Simulation summary

FeWN2 in P63/mmc, (10-14) surface, ending in N over N and Fe2W2; r2SCAN; tensile surface stress averaged over directions 0.9 N/m